Simulation summary

1. Mo2S8TaV (space group Pmm2): optB88-vdW density of states within about 0.4 eV of the Fermi energy 0.532 states/eV per atom
2. GaAl2N2P (space group P3m1), C substituting for N (site 1 of 4), 25% C: r2SCAN density of states within about 0.4 eV of the Fermi energy 0.136 states/eV per atom
3. Cu3AsSe4 (space group P-43m): optB88-vdW density of states within about 0.4 eV of the Fermi energy 0.457 states/eV per atom
4. InPt4Sr2Zn3 (space group P-4m2), Ga_In defect, 1/4 substitution: HSEsol density of states within about 0.4 eV of the Fermi energy 0.290 states/eV per atom
5. B5N4P (space group Imm2): PBEsol (remark: doubtful: the average over energy may be far from the value at the Fermi level itself, and can even change the other way) density of states within about 0.4 eV of the Fermi energy 0.010 states/eV per atom
6. AlNTi (space group I-4m2): r²SCAN+rVV10 density of states within about 0.4 eV of the Fermi energy 0.539 states/eV per atom
7. Hf8Si (space group I4/mmm), Zr substituting for Hf (next to 10 Hf and 2 Si), 1 in 24: OFR2 density of states within about 0.4 eV of the Fermi energy 1.010 states/eV per atom
8. RuRh2Al3 (space group P4/mmm), neutral Rh-on-Ru antisite, 24-atom cell: HSEsol density of states within about 0.4 eV of the Fermi energy 0.154 states/eV per atom
9. RhPd14Ag (space group Amm2), neutral Rh-on-Pd antisite (site 3 of 7), 48-atom cell: r²SCAN+D3(BJ) density of states within about 0.4 eV of the Fermi energy 1.240 states/eV per atom, spin polarization P close to the Fermi level -36.40 %, total spin moment ms of the cell 21.55 μB, maximum spin magnetic moment on a single atom 1.439 μB
10. Cu3SbSe4 (space group P-43m), As_Sb defect, 1/4 substitution: r²SCAN+SOC density of states within about 0.4 eV of the Fermi energy 0.414 states/eV per atom
11. Ga3La2Pt4Zn (space group P-4m2), neutral V_Ga defect (5-fold site), supercell of 30 atoms: r2SCAN density of states within about 0.4 eV of the Fermi energy 0.600 states/eV per atom
12. Mg8LaAg4 (space group I4/mmm): LDA density of states within about 0.4 eV of the Fermi energy 0.528 states/eV per atom
13. Au2In7Sr3 (space group C2/m), Sn_In defect (7-fold site), 1/21 substitution: WC density of states within about 0.4 eV of the Fermi energy 0.408 states/eV per atom
14. Ca3Pt4Si2 (space group C2/m), neutral V_Pt defect (9-fold site), supercell of 27 atoms: AM05 density of states within about 0.4 eV of the Fermi energy 0.474 states/eV per atom
15. Co3IrNi (space group Cm): HSEsol density of states within about 0.4 eV of the Fermi energy 0.293 states/eV per atom, spin polarization P close to the Fermi level -18.42 %, maximum spin magnetic moment on a single atom 2.240 μB
16. Ca5Ga3 (space group Fmmm), Ba_Ca defect (4-fold site), 1/20 substitution: r²SCAN+SOC density of states within about 0.4 eV of the Fermi energy 0.715 states/eV per atom
17. AuPd9Sn2 (space group P4/mmm), neutral V_Pd defect (site 2 of 4), supercell of 24 atoms: HSE06 density of states within about 0.4 eV of the Fermi energy 0.485 states/eV per atom
18. NbWRuCo5 (space group Pmm2), neutral Nb vacancy, 32-atom cell: TM density of states within about 0.4 eV of the Fermi energy 1.128 states/eV per atom
19. Ge2TaTi2Zr (space group P4mm), neutral V_Ti defect, supercell of 24 atoms: HSE06 density of states within about 0.4 eV of the Fermi energy 0.538 states/eV per atom
20. güggenite (Cu2MgO3): optPBE-vdW density of states within about 0.4 eV of the Fermi energy 0.360 states/eV per atom
21. Al4Ga2LaPd (space group P4/mmm): OFR2 density of states within about 0.4 eV of the Fermi energy 0.240 states/eV per atom
22. Ca2FeN2 (space group C2/m): r2SCAN (remark: not the ground state; doubtful: the run may have ended in a false, metastable or unconverged electronic or spin state) density of states within about 0.4 eV of the Fermi energy 0.237 states/eV per atom, spin polarization P close to the Fermi level -31.52 %, maximum spin magnetic moment on a single atom 1.728 μB
23. Ba5InPt2 (space group Fmmm), Ge_In defect, 1/4 substitution: HSE06 density of states within about 0.4 eV of the Fermi energy 0.576 states/eV per atom
24. Al3CuGa4La2 (space group C222), Sn_Ga defect (site 2 of 3), 1/12 substitution: r²SCAN+SOC density of states within about 0.4 eV of the Fermi energy 0.300 states/eV per atom